Simulation summary

Task: estimate the r²SCAN result for Nb2W2CN2 in Imm2 (on the lattice of Nb2Cr2CN2).
Answer: ⟨d_NN⟩ 2.110 Å and average distance from the W site to its first coordination shell 2.149 Å

Task: estimate the HSE06 result for Si13C in Imm2.
Answer: theoretical VBM–CBM gap 0.45 eV

Q: What does HSE06+D3 give for CFN in Imm2 (at 2 GPa)?
A: The theoretical VBM–CBM gap is 7.45 eV.

Task: estimate the RPA@r²SCAN result for A15 V3Pd in Pm-3n.
Answer: E_form -0.17 eV/atom